HSE06 predicts that triclinic GaPb7S4Te4 (P1) (middle pair) has a calculated widest gap near the Fermi level of 0.953 eV and a calculated gap between filled and empty levels of 0.953 eV.
HISS gives a sheet of SrHI (P4/nmm) (1 layer) a calculated smallest direct gap of 5.572 eV.
r2SCAN+rVV10 predicts that La_Mn⁰ in hexagonal LaMn2Rh3 (P6/mmm) (36-atom cell) has a density of states within about 0.4 eV of the Fermi level of 0.618 states/eV per atom, a spin polarisation near the Fermi level of 12.74 %, a net spin moment of the cell of 42.05 μB and a largest spin moment on one atom of 3.734 μB.
HSE06 predicts that a trigonal CdHg2ZnS4(11-20) slab (P3m1) (10.1 Å film) has a mean distance to the nearest neighbour of 2.431 Å, a distance between the film's outermost nuclei of 8.748 Å and a shortest distance between two atoms of 2.271 Å.
HSE06+D3 predicts that Sc8Se6TeS5 (P2/m) has an energy of mixing from Sc4Se3Te3 and Sc4Se3S3 in the R-3m structure of 18.19 meV/atom.
PBEsol predicts that Cu substituting for Ag in La6AuAg (C2/m) (1 in 4) has a density of states within about 0.4 eV of the Fermi level of 1.175 states/eV per atom.
r²SCAN predicts that monoclinic Pb2Mg2As2O8ClF (C2) has a mean electron mass of 1.33 m_e.
LDA predicts that trigonal Al4N2PAs (P3m1) (remark: doubtful: it includes the strain energy of another functional's geometry) has an energy of formation of -0.79 eV/atom.
PBEsol gives a monoclinic La2Ni(110) slab (C2/m) (3.5 Å film) a surface energy of 1.05 J/m2.
LDA gives a monoclinic V3Co7(100) slab (C2/m) (12.4 Å film) (remark: doubtful: it includes the strain energy of another functional's geometry) a surface energy of 3.60 J/m2.
TM gives tetragonal CrNi5 (P4/mmm) a calculated band gap of 0.00 eV.
vdW-DF3-opt1 gives Si_Ge in hexagonal Hf4GeC2Bi (P-6m2) (1 in 4) (remark: doubtful: it includes the strain energy of another functional's geometry) a substitution energy of 0.23 eV.